{"formula": "strontium titanium oxide (SrTi₃O₇)", "sg": "P2₁/m", "xc": "r2SCAN", "average distance from Sr to its 5 nearest neighbors [Å]": 2.519}